Q: What does HSE give for Cs3TlTe4 (Immm, #71)?
A: The calculated band-gap energy is 0.63 eV.

Q: What does HSE give for Ba2CaCu2MoO8 (P4/mmm, #123)?
A: The calculated band-gap energy is 0.00 eV.

Q: What does r²SCAN give for Pd4PtIn (Cmmm, #65)?
A: The calculated band-gap energy is 0.00 eV.

Task: estimate the HSE result for BaErReN4 (P21/m) (remark: 4f levels left out).
Answer: calculated band-gap energy 3.17 eV

Q: What does HSE give for La2ZnS4 (P21/m, #11)?
A: The calculated band-gap energy is 1.50 eV.

Task: estimate the HSE result for LiV3O6 (P1).
Answer: calculated band-gap energy 2.29 eV

Task: estimate the r²SCAN result for Zn2GeSe4 (I-4, #82).
Answer: calculated band-gap energy 1.49 eV

Task: estimate the HSE result for HoBiBr6 (C2, #5) (remark: 4f levels left out).
Answer: calculated band-gap energy 4.40 eV

Q: What does HSE give for Ba3MgGe2O8 (P-3, #147)?
A: The calculated band-gap energy is 5.74 eV.

Q: What does HSE give for ZrTaO4 (P21/c, #14)?
A: The calculated band-gap energy is 0.00 eV.

Task: estimate the r²SCAN+rVV10 result for C6H6N10O8 (P-1, #2).
Answer: calculated band-gap energy 1.85 eV

Q: What does HSE give for C13H12O3 (P21, #4)?
A: The calculated band-gap energy is 3.76 eV.

Q: What does HSE give for KCdSb (P4/nmm, #129)?
A: The calculated band-gap energy is 0.37 eV.

Q: What does HSE give for RbZn2AsH2 (Cmcm)?
A: The calculated band-gap energy is 2.61 eV.

Task: estimate the r²SCAN result for BaBe2(AsO4)2 (P-3m1, #164).
Answer: calculated band-gap energy 4.75 eV

Task: estimate the r²SCAN result for Mg3Au4Ge (R-3m, #166).
Answer: calculated band-gap energy 0.00 eV

Q: What does r²SCAN+U give for Rb3CeNb2O8 (P-3m1, #164)?
A: The calculated band-gap energy is 1.86 eV.

Q: What does HSE give for Pd2Au2Zn (C2/m, #12)?
A: The calculated band-gap energy is 0.00 eV.

Task: estimate the r²SCAN result for CaNb2Rh3 (P4/mmm, #123).
Answer: calculated band-gap energy 0.00 eV

Q: What does HSE give for NaPaBrCl4 (C2/m, #12)?
A: The calculated band-gap energy is 3.05 eV.

Task: estimate the r²SCAN+rVV10 result for ErPSe4 (P-1, #2) (remark: 4f levels left out).
Answer: calculated band-gap energy 1.42 eV

Task: estimate the HSE result for KLiPtBr6 (P312, #149).
Answer: calculated band-gap energy 2.69 eV

Task: estimate the r²SCAN result for Y3Pd3Ag2 (P63/mcm, #193).
Answer: calculated band-gap energy 0.00 eV

Q: What does GW (G0W0@r²SCAN) give for CdInPSe (R3m, #160)?
A: The calculated band-gap energy is 1.48 eV.